Simulation summary

formula & system & method & shortest nonbonded distance from adsorbate F to surface Cl [Å] & largest change in C-F bond length on adsorption [Å] \\
\hline
adsorbed CF4 on Si(111):Cl with every surface Si site bearing one Cl & associative (non-dissociative) adsorption at 0.87 nm⁻² & r2SCAN+rVV10 & 3.35 & 0.000 \\